[B2GP-PLYP-D3(BJ)//ωB97X-D3(BJ)] gaseous AlEt2, name: diethylaluminium (remark: not checked against measurements): vertical ionization energy = 6.79 eV, vertical electron affinity = 0.62 eV, adiabatic electron affinity = 0.90 eV, anion vertical detachment energy = 1.12 eV
[PBE0-D3(BJ)//ωB97X-D3(BJ)] gaseous SiMe(NC4H8), name: methyl(pyrrolidino)silicon (remark: not checked against measurements): vertical ionization energy = 7.68 eV, adiabatic ionization energy = 7.27 eV
[PBE0-D3(BJ)//ωB97X-D3(BJ)] gaseous HfCl4(AsH3), name: (arsine)tetrachlorohafnium (remark: not checked against measurements): vertical ionization energy = 10.12 eV, adiabatic ionization energy = 9.42 eV, vertical electron affinity = 0.65 eV, adiabatic electron affinity = 1.09 eV, anion vertical detachment energy = 1.85 eV
[r²SCAN-D4//ωB97X-D3(BJ)] gaseous AlMe2(OAc), name: (acetato)dimethylaluminium (remark: not checked against measurements): vertical ionization energy = 9.32 eV, adiabatic ionization energy = 8.59 eV
[B2GP-PLYP-D3(BJ)//ωB97X-D3(BJ)] gaseous RuBr2(CO)2, name: dibromodicarbonylruthenium (remark: not checked against measurements): vertical ionization energy = 9.04 eV, vertical electron affinity = 2.24 eV, adiabatic electron affinity = 3.25 eV, anion vertical detachment energy = 4.73 eV
[PBE0-D3(BJ)//ωB97X-D3(BJ)] gaseous SiEt4, name: tetraethylsilane (remark: not checked against measurements): vertical ionization energy = 9.24 eV, adiabatic ionization energy = 8.45 eV
[ωB97M-V//ωB97X-D3(BJ)] gaseous ZnCl2(thf), name: dichloro(tetrahydrofuran)zinc (remark: not checked against measurements): vertical ionization energy = 10.68 eV, adiabatic ionization energy = 9.81 eV, adiabatic electron affinity = 0.58 eV, anion vertical detachment energy = 1.97 eV
[PBE0-D3(BJ)//ωB97X-D3(BJ)] gaseous c-C5HF7, name: 1,3,3,4,4,5,5-heptafluorocyclopentene: vertical ionization energy = 11.55 eV, adiabatic ionization energy = 11.06 eV
[PBE0-D3(BJ)//ωB97X-D3(BJ)] gaseous Co(MeCp)H, name: hydrido(methylcyclopentadienyl)cobalt (remark: not checked against measurements): vertical ionization energy = 8.07 eV, adiabatic ionization energy (the cation is rearranged) = 7.30 eV, vertical electron affinity = 0.72 eV, adiabatic electron affinity = 0.91 eV, anion vertical detachment energy = 0.96 eV
[r²SCAN-D4//ωB97X-D3(BJ)] gaseous ReCl2, name: rhenium dichloride (remark: not checked against measurements): vertical ionization energy = 9.18 eV, adiabatic ionization energy = 8.68 eV, vertical electron affinity = 1.93 eV, adiabatic electron affinity = 1.93 eV, anion vertical detachment energy = 1.98 eV
[ωB97M-V//ωB97X-D3(BJ)] gaseous InH2Cl, name: chlorodihydridoindium (remark: not checked against measurements): vertical ionization energy = 10.73 eV, adiabatic ionization energy = 10.23 eV, vertical electron affinity = 0.38 eV, adiabatic electron affinity = 1.04 eV, anion vertical detachment energy = 1.94 eV
[PBE0-D3(BJ)//ωB97X-D3(BJ)] gaseous InCl2(OSiH3), name: dichloro(siloxo)indium (remark: not checked against measurements): vertical ionization energy = 10.74 eV, vertical electron affinity = 1.14 eV, adiabatic electron affinity = 2.41 eV, anion vertical detachment energy = 3.49 eV
[ωB97M-V//ωB97X-D3(BJ)] gaseous TaF5(NMe3), name: pentafluoro(trimethylamine)tantalum (remark: not checked against measurements): vertical ionization energy = 11.38 eV, adiabatic ionization energy (the cation is in loosely held pieces) = 8.90 eV, adiabatic electron affinity = 0.52 eV, anion vertical detachment energy = 1.26 eV
[CCSD(T)//ωB97X-D3(BJ)] gaseous RuOI, name: iodooxoruthenium (remark: not checked against measurements; a ground state's spin is unsure; lacks the spin-orbit correction): vertical ionization energy = 9.13 eV
[B2GP-PLYP-D3(BJ)//ωB97X-D3(BJ)] gaseous SnF4(OH2), name: aquatetrafluorotin (remark: not checked against measurements): vertical ionization energy = 14.16 eV, vertical electron affinity = 0.81 eV, adiabatic electron affinity (the anion is in loosely held pieces) = 2.25 eV, anion vertical detachment energy (the anion is in loosely held pieces) = 4.53 eV
[r²SCAN-D4//ωB97X-D3(BJ)] gaseous TaClBr, name: bromochlorotantalum (remark: not checked against measurements; a ground state's spin is unsure): vertical ionization energy = 7.96 eV, adiabatic ionization energy = 7.60 eV, vertical electron affinity = 1.21 eV, adiabatic electron affinity = 1.23 eV, anion vertical detachment energy = 1.29 eV
[B2GP-PLYP-D3(BJ)//ωB97X-D3(BJ)] gaseous Ru(allyl)I(CO)2, name: (allyl)dicarbonyliodoruthenium (remark: not checked against measurements): vertical ionization energy = 7.91 eV, adiabatic ionization energy = 7.82 eV, adiabatic electron affinity = 2.05 eV
[B2GP-PLYP-D3(BJ)//ωB97X-D3(BJ)] gaseous IrF3, name: iridium trifluoride (remark: not checked against measurements; an electronic state is unsure): vertical ionization energy = 11.14 eV
[PBE0-D3(BJ)//ωB97X-D3(BJ)] gaseous Ru(CO)3(PH3), name: tricarbonyl(phosphine)ruthenium (remark: not checked against measurements): vertical ionization energy = 7.77 eV, adiabatic ionization energy = 6.91 eV, vertical electron affinity = 0.89 eV, adiabatic electron affinity = 1.47 eV, anion vertical detachment energy = 2.41 eV
[B2GP-PLYP-D3(BJ)//ωB97X-D3(BJ)] gaseous V(NEtMe)3, name: tris(ethylmethylamido)vanadium (remark: not checked against measurements): vertical ionization energy = 6.76 eV, adiabatic electron affinity = 0.54 eV, anion vertical detachment energy = 1.02 eV
[B2GP-PLYP-D3(BJ)//ωB97X-D3(BJ)] gaseous AsF3, name: arsenic trifluoride: vertical ionization energy = 12.82 eV
[PBE0-D3(BJ)//ωB97X-D3(BJ)] gaseous Sb(SiMe3), name: (trimethylsilyl)antimony (remark: not checked against measurements): vertical ionization energy = 7.93 eV, adiabatic ionization energy (the cation is rearranged) = 7.57 eV, vertical electron affinity = 1.31 eV, adiabatic electron affinity = 1.44 eV, anion vertical detachment energy = 1.54 eV
[CCSD(T)//ωB97X-D3(BJ)] gaseous InMe(OMe)2, name: dimethoxo(methyl)indium (remark: not checked against measurements): vertical ionization energy = 9.49 eV, adiabatic ionization energy = 8.66 eV, adiabatic electron affinity = 0.95 eV, anion vertical detachment energy = 1.88 eV
[r²SCAN-D4//ωB97X-D3(BJ)] gaseous TaO(NH2)3, name: triamidooxotantalum (remark: not checked against measurements): vertical ionization energy = 8.52 eV, adiabatic ionization energy = 8.62 eV